Compound, System, Functional, Remark, Integrated spin density in charge state +1 [μ_B], "Hirshfeld spin population of the most spin-polarized atom, Si, charge state +1 [μ_B]"
O vacancy with added 2 H near the interface of SiO2 on the polar faces of 4H-SiC, "a-SiO₂, 0.7 Å from interface 2 with the C-terminated (000-1) face of 4H-SiC", DFT-HSE06, one site in one model; the passivant doesn't stay bonded at the defect; its depth differs with its charge, 1, 0.62